DFT results

Compound; Case; Functional; Remark; Mean strain-clamped static permittivity, electronic plus ionic; Smallest principal component of the clamped static dielectric tensor; Intermediate principal static dielectric constant (strain-clamped); ε_max^S (static, largest principal value)
tetragonal (P42/nmc) HfO2 with Sr on 6.25% of the cation sites and Ta on 12.5% of the cation sites; stress-free, one quasi-random Hf26Ta4Sr2O64 cell; hybrid DFT (HSE06); "the same calculation in r2SCAN+rVV10 missed its lab check; the tetragonal cell is distorted, and is tetragonal only on average"; 28.4; 24.0; 29.6; 31.5